[GGA-PBEsol] tetragonal Sr2Ag2SeTeF2 in P4mm: effective mass of electrons = 0.23 m0
[r²SCAN] orthorhombic SrCaN12 in F222: effective mass of electrons = 0.82 m0